First-principles data

| crystal | system | functional | remark | result |
|---|---|---|---|---|
| tetragonal (P42/nmc) Hf0.5Zr0.5O2 doped with 6.25 at.% Ti (cation basis) | in-plane cell vectors of the polar phase's (001) plane scaled by -1% biaxial strain, own orientation of lowest energy, one special quasi-random Hf15Zr15Ti2O64 cell | r2SCAN+rVV10 | - | mean q_B(Ti) 2.34 e; mean q_B(Hf) 2.73 e; mean q_B(Zr) 2.70 e; mean q_B(O) -1.35 e |
| monoclinic (P21/c) HfO2 with Ti on 6.25% of the cation sites | clamped to the polar phase's (001) plane at -3% biaxial strain, in its own lowest orientation, one quasi-random Hf30Ti2O64 cell | r2SCAN+rVV10 | - | mean q_B(Ti) 2.35 e; mean q_B(Hf) 2.71 e; mean q_B(O) -1.34 e |
| polar orthorhombic (Pca21) ZrO2 with Ti on 6.25% of the cation sites | (111) film at +3% biaxial strain, one quasi-random Zr30Ti2O64 cell | r2SCAN+rVV10 | the polar phase is strongly distorted | mean q_B(Ti) 2.36 e; mean q_B(Zr) 2.69 e; mean q_B(O) -1.33 e |